DFT results

intermetallic HfRuIrAl (space group F4̄3m) (-1% uniaxial strain along [111]) was studied in r2SCAN, where its frequency of the lowest Γ-point optical mode (negative values denote imaginary frequencies) equals 175.6 cm^-1. TaTiSi₂ (tantalum titanium silicide) (space group Amm2) was studied in optB88-vdW, where its atomic volume equals 15.2 Å³ per atom. Within rev-vdW-DF2, CdI2-type SiS2 (space group P-3m1) (+2.25% uniaxial strain along [11-20], other dimensions held) is found to have a strain energy per atom of 5.340 meV/atom and a tension-positive uniaxial stress of 4.027 GPa. Within MACE-MPA-0 (machine-learned potential), CuBaBSe₃ (space group C2/m) (at 6 GPa) (remark: without LO-TO splitting) is found to have a highest-frequency Γ mode without LO–TO splitting of 693 cm^-1.